* Ce7In3O2 [I4/mmm]: r²SCAN ρ 7.01 g/cm³, formation energy with respect to competing phases 51 meV per atom, cohesive energy Ec 4.70 eV atom⁻¹, N(EF) 0.92 per eV per atom